First-principles data

Calculations on SnCrAuTe5 in Pm with r²SCAN+rVV10 yield a formation energy of -0.2 eV/atom. With r²SCAN, we obtain for Mg7ZnCo8N8 in P-4m2 a density of 4.65 g cm⁻³, an E_hull (compound itself excluded from the hull) of 210 meV atom⁻¹, a cohesive energy per atom of 3.98 eV/atom and a Fermi-level density of states of 0.11 per eV per atom. Calculations on a (103)-oriented MgBaSbF surface in P4/nmm with r²SCAN yield a surface energy of 0.6 J/m². With r²SCAN+rVV10, we obtain for ScEuCsF7 in Cmcm a volume of 17 Å³/atom. With r²SCAN+rVV10, we obtain for NiAg4Te4 in P-3m1 a volume of 25 Å³/atom. Calculations on Ag5S3 in P2_1 with r²SCAN+rVV10 yield a magnetic moment per atom of 0.0 Bohr magnetons per atom. With r²SCAN, we obtain for LiNa5B6O12 in C2 a formation energy of -2.4 eV/atom. With r²SCAN+rVV10, we obtain for the (11-20) surface of AsTeCl in P3c1 (remark: perhaps lowered by a distortion) a surface energy of 0.4 J/m².